First-principles data

orthorhombic VPd5 (#65) by PBEsol+DMFT -> largest paramagnetic-state d-shell local moment at long times 1.131 μB, largest unscreened (instantaneous) d-shell local moment 2.183 μB, effective mass enhancement 1.703
rhombohedral Ca3NiTiO6 (#167), using the Ca3NiMnO6 cell parameters by PBEsol+DMFT -> largest paramagnetic-state d-shell local moment at long times 1.878 μB, largest unscreened (instantaneous) d-shell local moment 1.919 μB